Within PBEsol+D3(BJ), the (110) face of Hg2STe in I-42d, #122 (6.6 Å thick layer) is found to have an ionization energy of 5.2 eV.

Within MS1, SrCuAsF in P4/nmm is found to have a density of states within about 0.2 eV of the Fermi level of 0.364 states/eV per atom.

Within PBEsol, a (001)-oriented film of AgCl (film thickness ~8 Å) is found to have an electron affinity of 4.4 eV.

The (001) face of Mg3WN3 in Cmcm, #63 (4.4 Å thick layer) was studied in PBEsol, where its electron affinity equals 2.9 eV.

Within HISS+SOC, the (11-20) face of Pb2SnSeTe2 in P3m1, #156 (8.9 Å thick layer) (remark: doubtful: it includes the strain energy of another functional's geometry) is found to have a surface energy of 0.2 J/m2.

Within r2SCAN+SOC, Sr substituting for Ca in CaRuZn in C2/m (1 in 12) (remark: doubtful: it includes the strain energy of another functional's geometry) is found to have a substitution energy of 0.6 eV.

The (0001) surface of Ta2Co3Au2 in R-3m (19.9 Å film) was studied in BEEF-vdW (remark: doubtful: the cells may be in different spin or electronic states, so their differences needn't come from the stated change), where its surface energy equals 1.1 J/m2.

A nanosheet of Cu2MoSe4 in P-42m, #111 (thickness 1 layer) was studied in optPBE-vdW, where its electron affinity equals 4.4 eV.

Within HSE06, the (110) face of Ag2PdSnF8 in P-1, #2 (3.7 Å thick layer) is found to have an ionization energy of 7.8 eV.

Within LDA, Hg_Li in MgLi3 in Pm-3m, #221 (on 1 of 24 sublattice sites) is found to have a density of states within about 0.4 eV of the Fermi level of 0.403 states/eV per atom.

Cd_Bi (site 2 of 2) in ScBi2InO6 in R3, #146 (on 1 of 8 sublattice sites) was studied in PET-OMat-S (machine-learned potential), where its substitution energy equals 0.8 eV.

A (110)-oriented film of Ca2PdAu (film thickness ~10 Å) was studied in HSE06, where its calculated band gap equals 0.0 eV.

Within PBEsol, Co3Cu5 in P2/m, #10 is found to have a formation energy of 0.1 eV/atom.

Hg substituting for Zn (site 2 of 3) in CaMg2Zn9 in C2/m (1 in 27) was studied in r2SCAN, where its density of states within about 0.4 eV of the Fermi level equals 0.267 states/eV per atom.

Within r2SCAN, Zr_Ta in TaNbRu4Co2 in Pmm2, #25 (on 1 of 4 sublattice sites) is found to have a density of states within about 0.4 eV of the Fermi level of 1.078 states/eV per atom.

Co3Pt in I4/mmm, #139 was studied in PBEsol, where its bulk modulus equals 243 GPa.

Within HSE06, I_Te⁰ in Sr4GeTeI2 in P2/m, #10 (32-site supercell) is found to have a calculated widest gap near the Fermi level of 0.516 eV and a calculated gap between filled and empty levels of 0.000 eV.

B_C in rhombohedral β-CuCNS (on 1 of 13 sublattice sites) was studied in r2SCAN (remark: doubtful), where its net spin moment of the cell equals 0.500 μB and its largest spin moment on one atom equals 0.100 μB.

Au_Pt (8-fold site) in Y2HfPt3Si4 in P-4m2, #115 (on 1 of 9 sublattice sites) was studied in r2SCAN, where its substitution energy equals 1.2 eV.

Within PBEsol, the (110) face of Nb2Ru3In in P4/mmm, #123 (4.5 Å thick layer) is found to have a work function of 4.6 eV.

Within r2SCAN+D3(BJ)-ATM+SOC, the (110) face of BiAsSe in Pnma, #62 (8.7 Å thick layer) (remark: doubtful: it includes the strain energy of another functional's geometry) is found to have a surface energy of 0.4 J/m2.

Mg2Cd3Se3Te2 in R3m, #160 was studied in TM, where its calculated band gap equals 0.6 eV.

Sr_Ba⁰ in Ba2SrUO6 in R-3, #148 (30-atom supercell, referenced to the pure elements) was studied in PBEsol, where its formation energy equals 0.1 eV.

The (010) face of AgTlS in Pnma, #62 (8.7 Å thick layer) was studied in r2SCAN, where its surface energy equals 0.4 J/m2.

Au_In⁰ in Au3In4 in I-43d, #220 (28-site supercell) was studied in PBEsol (remark: doubtful), where its density of states within about 0.4 eV of the Fermi level equals 0.291 states/eV per atom.

Within r2SCAN, AlGa7B16 in P6/mmm, #191 is found to have a density of states within about 0.4 eV of the Fermi level of 0.147 states/eV per atom.

Within PBEsol, the (101) face of Zr2TiZn3 in P4/mmm, #123 (6.1 Å thick layer) is found to have a surface energy of 2.1 J/m2.

As_Te (next to 2 Cd and 2 Zn) in Cd3ZnS2Te2 in Pmm2, #25 (on 1 of 8 sublattice sites) was studied in PET-OMAD-S+D3(BJ) (machine-learned potential), where its substitution energy equals 1.0 eV.

Within PBEsol, K4BiSb3S4Se4 in Cm is found to have an energy of mixing from KBiSSe and KSbSSe in the Cm structure of 0.618 meV/atom.

MgS2 in Pa-3, #205 was studied in PET-MAD-S 1.6 (machine-learned potential), where its volume equals 19 Å³/atom.

Within HSE12s, a nanosheet of Sb2S3 in P-1, #2 (thickness 1 layer) is found to have a mean electron effective mass of 0.62 m_e.

Within r2SCAN+D3(BJ), the (001) surface of CsO4Br in I41/amd (11.1 Å film) is found to have a surface energy of 0.2 J/m2.